Calculated properties

Task: estimate the rSCAN result for δ-TaN (Fm-3m) (remark: doubtful: it includes the strain energy of another functional's geometry).
Answer: energy relative to the P-62m structure 386.1 meV/atom